## SnPb₃S₄ [P2₁/m, monoclinic], neutral missing Sn atom (VSn), 32-atom host supercell, chemical potentials taken from the elemental phases
r2SCAN+rVV10 results
remark: doubtful: it includes the strain energy of another functional's geometry
E_form: 1.48 eV

## SnCu₂S₂Se [Cm, monoclinic], neutral missing Sn atom (VSn), 36-atom host supercell, chemical potentials taken from the elemental phases
DFT (LDA) results
remark: doubtful: it includes the strain energy of another functional's geometry
E_form: 2.38 eV